First-principles data

When the Ta_Hf–N_O complex in HfO4Zr (Pc) (polar orthorhombic phase, Hf and Zr in alternate (001) planes, charge -1, spin 1/2, on the O site with 2 Hf and 2 Zr at a mean 2.19 Å, about C1 symmetry, nucleus: O with 1 Hf at 2.01 Å, 1 Ta at 2.14 Å and 1 Zr at 2.15 Å, 2.14 Å from the atom with the most spin) is calculated with DD-PBE0 on HSE06 geometries, the Fermi contact hyperfine coupling a_iso of ¹⁷O is -0.06 MHz, the axial component of the ¹⁷O hyperfine tensor, (A∥ − A_iso)/2 is -3.09 MHz, the oxygen-17 quadrupole coupling constant (QCC) is 2.13 MHz and the net unpaired spin inside the atomic Voronoi polyhedron is 0.039 electrons.
When the Zn_Ga–Zn_Ga complex in monoclinic Ga2O3 (charge -1, spin 1/2, on the Ga site with 4 O at a mean 1.84 Å and the Ga site with 4 O at a mean 1.84 Å, about Cs symmetry, nucleus: Ga with 4 O at 1.83 to 1.87 Å, 3.55 Å from the atom with the most spin, mean of 2 alike) is calculated with HSE06, the ⁶⁹Ga quadrupolar coupling constant CQ is 14.7 MHz, the EFG asymmetry parameter η is 0.50 and the net unpaired spin inside the atomic Voronoi polyhedron is -0.001 electrons.
We ran rev-vdW-DF2 on Ru(CO)4 adsorbed on Ru(0001) with an H precoverage of 9.8 nm⁻² (surface cell area 1.02 nm²) (remark: this method missed its lab check on clean surfaces; a ligand is bound by another atom than usual; it may split as it lands; an adsorbed state may be short-lived) and found that its change in adsorption energy relative to the clean surface (positive = weaker binding) is 0.64 eV.
We ran r2SCAN+rVV10 on a 5-atom Nb cluster on Ti(0001) (unreacted with the surface) (remark: this method missed its lab check; the slab's magnetism may be an artefact) and found that its energy of the non-flat (heaped or upright) geometry referenced to the flat-lying geometry is 0.75 eV.
When a gain peak (mostly the O-H stretch of hydrogen-bonded OH bonded to Si) in the infrared difference spectrum (after less before, reacting groups only, field normal to the surface, 20 cm-1 line width) of the step O-H* + MoOCl4 → O-MoOCl3* + HCl on α-cristobalite SiO2(101) surface with 4.9 single silanol groups per nm² (cell area 1.6 nm²) is calculated with r2SCAN+rVV10 (remark: not checked against measurements; the product may have lower forms), the per-cell gain in infrared absorption intensity, given as that of one equally tall line is 120 km/mol.
We ran RPBE on Ti-site Co at the (131) twin boundary in the C54 phase of TiSi2 (solute coverage of one atom per 0.73 nm², a < b < c setting) (remark: not checked against measurements) and found that its Rice-Wang change in cleavage work per impurity atom (negative when embrittling), impurity left in place on cleavage is -0.31 eV.
When O-site N near the a-SiO2/a-InGaZnO4 interface (in the amorphous InGaZnO4, 1.3 Å away from interface 1) is calculated with HISS (remark: one site in one model; a metastable level in HSE06; includes a wider rearrangement of the stack; a lower state of another sort isn't counted; an unsure charge correction; the same calculation in HSE06 missed its lab check), the Fermi level above the amorphous InGaZnO4 VBM at which charge states +5 and +4 have equal formation energy is 2.42 eV.
We ran r2SCAN on HSE06 geometries on the V_In–Hf_In complex in bixbyite In2O3 (charge -1, spin 1/2, on the In site with 6 O at a mean 2.18 Å and the In site with 6 O at a mean 2.19 Å, about C1 symmetry, nucleus: In with 6 O at 2.10 to 2.27 Å, 2.22 Å from the atom with the most spin) (remark: this charge is never the stable one; the isotropic part lacks core polarization) and found that its Fermi contact hyperfine parameter a of ¹¹⁵In is -79.3 MHz and its axial hyperfine parameter b for indium-115 (with A∥ = a + 2b) is -2.75 MHz.